DFT results

formula & space group & functional & remark & result \\
\hline
CaIr2Si & I41/amd, #141 & DFT-r2SCAN & - & magnetic moment 0.03 μB per atom \\
HfOZr4 & C2/c, #15 & DFT-r2SCAN & - & per-atom electron population of the occupied Hf(5d) states 3.0; E_F-referenced center of mass of the occupied Hf 5d partial DOS -1.47 eV; per-atom electron population of the occupied Zr(4d) states 3.0; E_F-referenced center of mass of the occupied Zr 4d partial DOS -1.60 eV; per-atom electron population of the occupied O(2p) states 4.8; E_F-referenced center of mass of the occupied O 2p partial DOS -7.09 eV \\
Ba2Pd6Sb & C2/m, #12 & DFT-r2SCAN & - & electric field gradient V_zz at Ba 3.06 ×10²¹ V/m²; Ba quadrupolar asymmetry parameter η_Q 0.06; magnitude of C_Q(Ba) 17.5 MHz; highest Ba NQR frequency 8.74 MHz; electric field gradient V_zz at Sb -2.23 ×10²¹ V/m²; Sb quadrupolar asymmetry parameter η_Q 0.72 \\
As4BeGe2Zn & I-4, #82 & DFT-r2SCAN & - & electron effective mass m* 0.24 mₑ \\
cubic CsF3Mn & - & r2SCAN+U & - & magnetic moment 0.00 μB per atom \\
Cl8In2SrU & Pmmm, #47 & r2SCAN+rVV10 & - & shortest U–Cl distance 2.71 angstrom; shortest Sr–Cl distance 2.98 angstrom; shortest In–Cl distance 3.04 angstrom \\
Bi4Ce3Pt3 & I-43d, #220 & r2SCAN+rVV10 & - & electric field gradient V_zz at Bi -36.8 ×10²¹ V/m²; Bi quadrupolar asymmetry parameter η_Q 0.08; magnitude of C_Q(Bi) 376 MHz; highest Bi NQR frequency 62.6 MHz \\
Au3Ca & Pmmn, #59 & DFT-r2SCAN & - & C_abs/V of a small sphere in water (400–700 nm) 30 μm²/μm³; C_abs/V of a small sphere in water (700–1350 nm) 5.0 μm²/μm³ \\
KAcTe4 & P4/nbm & r2SCAN+rVV10 & - & electric field gradient V_zz at K -0.139 ×10²¹ V/m²; K quadrupolar asymmetry parameter η_Q 0.00; magnitude of C_Q(K) 0.202 MHz; highest K NQR frequency 0.101 MHz; electric field gradient V_zz at Ac 2.33 ×10²¹ V/m²; Ac quadrupolar asymmetry parameter η_Q 0.00 \\
CaPtZn & Pnma, #62 & DFT-r2SCAN & - & formation energy per atom -0.86 eV per atom \\
TbSeBr & Pmmn & r2SCAN+rVV10 shifted to the HSE06 gap & 4f levels left out & energy at which direct absorption first reaches 1 per micrometre 3.76 eV; computed absorption threshold measured from the band-gap energy 0.58 eV; energy at which direct absorption first reaches 10 per micrometre 3.83 eV; 589 nm absorption coefficient due to k-conserving transitions 0.00 per μm; ideal PCE at 0.5 μm absorber thickness (direct transitions only) 0.6 % \\
Ag2Br4Cl & C2/m, #12 & r2SCAN+rVV10 & - & C_abs/V of a small sphere in water (400–700 nm) 13 μm²/μm³; C_abs/V of a small sphere in water (700–1350 nm) 4.1 μm²/μm³ \\